Crystal, Case, Method, Remark, Result
"N_O substitutional defect near the amorphous SiO2–amorphous InGaZnO4 interface, model 2", "in the amorphous InGaZnO4, 1.5 Å away from interface 1", DFT (r2SCAN), one site in one model; shallow levels aren't counted; the defect moves or rebonds away from this site; includes a wider rearrangement of the stack; a more oxidized form may be more stable, equilibrium trap charge state with E_F at E_v of a-InGaZnO4 5 e
C on O's site with added H near the interface of amorphous Al2O3 on amorphous InGaZnO4, 6.3 Å into the amorphous InGaZnO4 from interface 2, TASK, one site in one model; shallow levels aren't counted; the passivant doesn't stay bonded at the defect; the defect moves or rebonds away from this site; includes a wider rearrangement of the stack; its depth differs with its charge, equilibrium trap charge state with E_F at E_v of a-InGaZnO4 7 e; stable charge state at the CBM of amorphous InGaZnO4 1 e